compound, case, theory, P-H distance at the transition state (a bond that the reaction forms) [Å], P-H distance at the transition state (a bond that the reaction breaks) [Å], "P-Ga distance at the transition state (a bond that the reaction breaks, shorter of two) [Å]", "P-Ga distance at the transition state (a bond that the reaction breaks, longer of two) [Å]", lower bound on the transition state's imaginary frequency [cm-1]
clean GaP(110) surface, "etch step *PH2 + *PH → *P + PH3(g) (PH3 forming from PH2 and a neighbouring PH; once the site has reacted with 3 HBr), supercell cross-section 1.25 nm²", r2SCAN+rVV10, 1.90, 1.63, 2.40, 3.09, 973